Computed values

HSE06 run on DyCsSe2 [R-3m] finished: magnetic moment per atom = 1.2 μB per atom
HSE06 run on monoclinic Fe2Ba2AgN3 [#9] finished: magnetic moment per atom = 0.0 μB per atom
PBEsol+SOC run on TiMnCoGa [F-43m] finished: magnetic moment per atom = 0.2 μB per atom
BEEF-vdW run on FeCu4S5 [I-4] finished: magnetic moment per atom = 0.2 μB per atom
r2SCAN-L run on rhombohedral AgCo [#166], +0.8% biaxial strain in the (0001) plane finished: magnetic moment per atom = 0.9 μB per atom
LDA run on tetragonal Ni2Pt2Co3Mn [#115] finished: magnetic moment per atom = 1.1 μB per atom
r2SCAN run on LaGdNi4Ga2 [P-6m2], at 8 GPa finished: magnetic moment per atom = 0.9 μB per atom
PBEsol run on cubic CoOs2Ge [#216] finished: magnetic moment per atom = 0.4 μB per atom
r2SCAN run on rhombohedral CoIrV2 [#166] (remark: not the ground state) finished: magnetic moment per atom = 0.4 μB per atom
PBEsol run on CuCr2S4 [P2/m] finished: magnetic moment per atom = 0.7 μB per atom [measured: CuCr2S4 (spinel, Fd-3m): saturation moment per atom 0.654 μB (4 K)]
PBEsol run on MnFe2PtPd2 [P4mm] finished: magnetic moment per atom = 0.0 μB per atom
LDA run on tetragonal Fe2Ca3O5Br2 [#139], -4.5% biaxial strain in the (001) plane finished: magnetic moment per atom = 0.6 μB per atom
r2SCAN run on triclinic Fe3MoB4 [#2] finished: magnetic moment per atom = 0.9 μB per atom
r2SCAN run on trigonal MnEu2H6 [#164] (remark: doubtful: it relaxed to a cell whose proportions differ from the given one's by over 8%) finished: magnetic moment per atom = 2.1 μB per atom
HSE06 run on Mo2IrO6 [P-3m1], at 7.5 GPa (remark: not the ground state) finished: magnetic moment per atom = 0.4 μB per atom
PBEsol run on orthorhombic Co5W [#65], +2.4% biaxial strain in the (001) plane, other dimensions held finished: magnetic moment per atom = 0.8 μB per atom
HSE06 run on cubic Ni7Mn [#225], at 16 GPa finished: magnetic moment per atom = 1.1 μB per atom
r2SCAN+D3(BJ) run on monoclinic VSeS [#6], on the lattice of TaSeS finished: magnetic moment per atom = 0.3 μB per atom
AM05 run on cubic MnTlF3 [#221], +2% uniaxial strain along [001] finished: magnetic moment per atom = 0.0 μB per atom
r2SCAN+rVV10 run on Fe4PtNi [P6/mmm], +2% biaxial strain in the (0001) plane finished: magnetic moment per atom = 2.1 μB per atom
SCAN+rVV10 run on tetragonal Cu3TiHf [#99] finished: magnetic moment per atom = 0.1 μB per atom
optPBE-vdW run on Hf2VTiO8 [C222] finished: magnetic moment per atom = 0.1 μB per atom
PBEsol run on cubic Cu4CoW [#216] finished: magnetic moment per atom = 0.1 μB per atom
AM05 run on trigonal Rh3Mn2Sb [#164] finished: magnetic moment per atom = 1.6 μB per atom
PBEsol+SOC run on tetragonal Pt9CoW2 [#123] finished: magnetic moment per atom = 0.1 μB per atom
HSE06 run on tetragonal Mn2Ca3O7 [#139] (remark: not the ground state) finished: magnetic moment per atom = 0.5 μB per atom
r2SCAN run on Co5Al4 [I4/mmm], -3% biaxial strain in the (001) plane finished: magnetic moment per atom = 0.5 μB per atom
PBEsol run on Fe2Rh4InGa [P4/mmm] finished: magnetic moment per atom = 1.0 μB per atom
mBEEF run on trigonal Mn2TiSe6 [#164] finished: magnetic moment per atom = 0.7 μB per atom
LDA (VWN) run on hcp Ni [#194], -1% biaxial strain in the (10-10) plane finished: magnetic moment per atom = 0.6 μB per atom [measured: unstrained Ni (Fm-3m): saturation moment per atom 0.606 μB (at absolute zero)]
PBEsol run on NpBr4 [I41/amd], +2.25% biaxial strain in the (100) plane, other dimensions held finished: magnetic moment per atom = 0.6 μB per atom
LAK run on rhombohedral Cr3Fe2O8 [#160] finished: magnetic moment per atom = 0.6 μB per atom